Computed values

La2YMn4Sn4 [Immm] by HSEsol (remark: not the ground state; doubtful: it includes the strain energy of another functional's geometry) -> mixing energy relative to La3Mn4Sn4 and Y3Mn4Sn4 in the Immm structure 14.99 meV/atom